DFT results

Be3P2 (space group I4_1/acd)
functional: diffusion Monte Carlo on cohesion (with LDA's fixed nodes, against r²SCAN+rVV10)
cohesive energy correction ΔE_coh from diffusion quantum Monte Carlo: -0.53 eV per atom

ZnMoN2 (space group P6_3mc)
functional: r2SCAN meta-GGA
heat of formation: -0.42 eV per atom

RbOs2P2 (space group I4/mmm)
functional: r²SCAN+rVV10
V/N: 20.9 Å³ per atom

Ba4In2O5Cl4 (space group P4/mmm)
functional: r2SCAN meta-GGA
V/N: 21.0 Å³ per atom